Simulation summary

When a (001)-oriented surface of columbite-type SnO2 (7.9 Å thick film) is calculated with rigid-ion Morse (force field), the surface energy is 2.01 J/m2.